Computed values

Task: estimate the LAK on r²SCAN geometries result for an O atom (bonded to 1 In and 3 Zn; 3.50 Å from the defect) at an O vacancy holding two H (charge +2; as one H on metal and a hydroxyl; the missing O was bonded to 2 In and 1 Ga; nearest metals Ga at 1.8 Å, In at 2.3 Å, In at 2.4 Å, Zn at 3.4 Å and Zn at 3.7 Å) in amorphous In-Ga-Zn-O (In:Ga:Zn = 5:1:6) (remark: such values missed their lab check; a learned potential made the glass).
Answer: C_Q (e²qQ/h) of ¹⁷O 3.19 MHz

Q: What does HSE06 on r²SCAN geometries give for an O atom (bonded to 2 In and 2 Ga; 2.73 Å from the defect) at an O vacancy holding one H (charge +1; as H on metal; the missing O was bonded to 1 In and 2 Ga; nearest metals Ga at 1.6 Å, Ga at 2.8 Å, In at 2.8 Å, In at 2.9 Å and Zn at 3.2 Å) in amorphous In-Ga-Zn-O (In:Ga:Zn = 1:2:1) (remark: such values missed their lab check; a learned potential made the glass)?
A: The C_Q (e²qQ/h) of ¹⁷O is 3.62 MHz.

Q: What does DFT (r2SCAN) give for an O atom (bonded to 4 Zn; to 5 Zn without the defect; 2.90 Å from the defect) at an O vacancy with one H 2.4 Å away (charge -1; as H on metal; the missing O was bonded to 1 Ga and 3 Zn; the metals nearest to the vacant site are Zn at 1.6 Å, Ga at 1.8 Å, Zn at 2.0 Å, Zn at 2.5 Å and Zn at 3.5 Å) in amorphous Ga-Zn-O with Ga:Zn = 1:2 (remark: such values missed their lab check; a learned potential made the glass; metals trap two of the electrons, and in HSE06 such forms are almost never as stable as charge +1; the sign means little, as η is near 1)?
A: The C_Q (e²qQ/h) of ¹⁷O is -1.99 MHz and the quadrupolar asymmetry parameter η_Q is 0.91.

Task: estimate the LAK on r²SCAN geometries result for an O atom (bonded to 2 Ga and 1 Zn at 1.81 to 1.97 Å) in amorphous Ga-Zn-O with Ga:Zn = 2:1 (undefected host, quenched structure no. 5) (remark: such values missed their lab check; a learned potential made the glass).
Answer: C_Q (e²qQ/h) of ¹⁷O 5.09 MHz

Task: estimate the HSE06 on r²SCAN geometries result for an O atom (bonded to 2 In and 2 Zn; 2.75 Å from the defect) at interstitial H (charge -1; as H on metal; nearest metals Zn at 1.6 Å, Zn at 1.9 Å, In at 2.2 Å, Zn at 3.0 Å and In at 3.4 Å) in amorphous In-Zn-O with In:Zn = 1:2 (remark: such values missed their lab check; a learned potential made the glass; usually not the lowest form at this charge; the sign means little, as η is near 1).
Answer: C_Q (e²qQ/h) of ¹⁷O 1.51 MHz

Task: estimate the HSE06 on r²SCAN geometries result for an O atom (bonded to 2 Ga and 1 Zn; 3.28 Å from the defect) (the higher in coupling of 2 such) at an O vacancy (charge +2; the missing O was bonded to 2 Ga and 1 Zn; nearest metals Ga at 2.0 Å, Ga at 2.4 Å, Zn at 2.7 Å, Ga at 3.5 Å and Ga at 3.7 Å) in amorphous Ga-Zn-O with Ga:Zn = 1:1 (remark: such values missed their lab check; a learned potential made the glass).
Answer: C_Q (e²qQ/h) of ¹⁷O 5.35 MHz

Task: estimate the r²SCAN with semicore states result for an O atom (bonded to 1 In and 3 Zn at 1.94 to 2.24 Å) (the lower in coupling of 2 such) in amorphous In-Zn-O with In:Zn = 1:5 (undefected host, quenched structure no. 5) (remark: such values missed their lab check; a learned potential made the glass).
Answer: C_Q (e²qQ/h) of ¹⁷O -1.92 MHz

Task: estimate the r²SCAN with semicore states result for an O atom (bonded to 3 Ga at 1.85 to 1.92 Å) in amorphous Ga-Zn-O with Ga:Zn = 5:1 (undefected host, quenched structure no. 5) (remark: such values missed their lab check; a learned potential made the glass).
Answer: C_Q (e²qQ/h) of ¹⁷O 5.27 MHz

Task: estimate the DFT (r2SCAN) result for an O atom (bonded to 2 In and 2 Ga; 3.09 Å from the defect) at an O vacancy with one H 3.1 Å away (charge -1; as H on metal; the missing O was bonded to 2 Ga and 1 Zn; the metals nearest to the vacant site are In at 1.8 Å, Zn at 2.1 Å, Ga at 2.7 Å, In at 3.0 Å and Ga at 3.1 Å) in amorphous In-Ga-Zn oxide (In:Ga:Zn = 1:1:2) (remark: such values missed their lab check; a learned potential made the glass; it may ionize in a larger cell; metals trap two of the electrons, and in HSE06 such forms are almost never as stable as charge +1).
Answer: C_Q (e²qQ/h) of ¹⁷O 1.67 MHz and quadrupolar asymmetry parameter η_Q 0.62

Task: estimate the HSE06 on r²SCAN geometries result for an O atom (bonded to 2 Ga and 1 Zn; to 3 Ga and 1 Zn without the defect; 2.89 Å from the defect) at interstitial H (charge +1; as a hydroxyl; nearest metals Zn at 2.2 Å, Zn at 2.4 Å, In at 2.6 Å, Zn at 2.6 Å and Ga at 2.9 Å) in amorphous In-Ga-Zn-O (In:Ga:Zn = 1:3:2) (remark: such values missed their lab check; a learned potential made the glass; the sign means little, as η is near 1).
Answer: C_Q (e²qQ/h) of ¹⁷O -3.15 MHz

Task: estimate the r²SCAN with semicore states result for an O atom (bonded to 1 Ga and 3 Zn at 1.90 to 2.02 Å) in amorphous In-Ga-Zn-O (In:Ga:Zn = 2:1:3) (undefected host, quenched structure no. 5) (remark: such values missed their lab check; a learned potential made the glass; the sign means little, as η is near 1).
Answer: C_Q (e²qQ/h) of ¹⁷O -2.03 MHz

Q: What does LAK on r²SCAN geometries give for an O atom (bonded to 3 In; to 4 In without the defect; 1.90 Å from the defect) at interstitial H (charge -1; as a hydroxyl; nearest metals In at 2.4 Å, In at 2.7 Å, In at 2.7 Å, In at 3.0 Å and Ga at 3.2 Å) in amorphous In-Ga-Zn-O (In:Ga:Zn = 3:1:1) (remark: such values missed their lab check; a learned potential made the glass; the structure isn't a minimum in HSE06; it may ionize in a larger cell; metals trap two of the electrons, and in HSE06 such forms are almost never as stable as charge +1)?
A: The C_Q (e²qQ/h) of ¹⁷O is -1.33 MHz.

Task: estimate the HSE06 on r²SCAN geometries result for an O atom (bonded to 3 In; to 4 In without the defect; 3.04 Å from the defect) at interstitial H (charge -1; as H on metal; nearest metals In at 1.9 Å, In at 2.1 Å, In at 2.9 Å, In at 3.3 Å and In at 3.4 Å) in amorphous In₂O₃ (a-In₂O₃) (remark: such values missed their lab check; a learned potential made the glass; usually not the lowest form at this charge).
Answer: C_Q (e²qQ/h) of ¹⁷O -3.69 MHz

Task: estimate the r²SCAN with semicore states result for an O atom (bonded to 3 Ga at 1.85 to 1.90 Å) (the 2nd highest in coupling of 3 such) in amorphous In-Ga-O with In:Ga = 1:5 (undefected host, quenched structure no. 7) (remark: such values missed their lab check; a learned potential made the glass).
Answer: C_Q (e²qQ/h) of ¹⁷O 5.89 MHz

Task: estimate the HSE06 on r²SCAN geometries result for an O atom (neighbours Zn at 1.88 Å (which has 4 O), Zn at 1.88 Å (4 O), In at 2.03 Å (5 O); 2.48 Å from the defect) at interstitial H (charge -1; as H on metal; nearest metals In at 1.8 Å, In at 2.0 Å, Zn at 2.4 Å, Zn at 2.7 Å and In at 3.2 Å) in amorphous In-Ga-Zn-O (In:Ga:Zn = 2:1:2) (remark: such values missed their lab check; a learned potential made the glass; usually not the lowest form at this charge).
Answer: C_Q (e²qQ/h) of ¹⁷O 4.62 MHz and quadrupolar asymmetry parameter η_Q 0.66

Task: estimate the LAK on r²SCAN geometries result for an O atom (bonded to 1 In and 2 Ga; 3.74 Å from the defect) at an O vacancy (charge 0; the missing O was bonded to 1 In and 2 Ga; nearest metals Ga at 1.4 Å, In at 1.9 Å, Ga at 2.2 Å, In at 3.6 Å and Ga at 3.7 Å) in amorphous In-Ga-O with In:Ga = 1:1 (remark: such values missed their lab check; a learned potential made the glass).
Answer: C_Q (e²qQ/h) of ¹⁷O 4.88 MHz